Simulation summary

Within r²SCAN, H interstitial near the nitrided SiO2/4H-SiC interface on the polar faces (4.7 Å into the 4H-SiC from interface 2, the C face, (000-1), of 4H-SiC against nitrided SiO2, bonded to 1 C at charge +1, bonded to 4 Si at charge -1) (remark: one site in one model; its depth differs with its charge; the same calculation in HSE06 missed its lab check) is found to have a thermodynamic transition level ε(+1/-1) relative to the 4H-SiC valence band maximum of 1.40 eV.